DFT results

| Crystal | System | Functional | Remark | O(adsorbate)-Al(surface) bond distance [Å] | O(adsorbate)-Ni(surface) bond distance [Å] | Vertical distance above the highest heavy atom of the adsorbate-free surface [Å] |
|---|---|---|---|---|---|---|
| bare (110) face of NiAl | O atom (bonded to 2 Al and Ni of the surface; one of 2 alike) of reacted O2 (split into 2 × O (on Al and Ni)), coverage 1.08 × 10¹⁴ cm⁻² | r²SCAN+rVV10 | other products may be lower | 1.80 | 1.96 | 1.0 |